Computed values

[ωB97M-V/C-PCM//B3LYP-D4] B(OH)2–OB(OH)2 + H2O (aqueous B–O cleavage assisted by H3PO4, B2O3 cluster model), 3 further explicit waters, etchant at 1 mol/L, associative path (remark: this method missed its lab check; the change with temperature is unreliable): log10(k_Eyring/s⁻¹) per bond at 80 °C with 1 mol/L etchant = 5.1, log10(k_Eyring/s⁻¹) per bond at 160 °C with 1 mol/L etchant = 4.8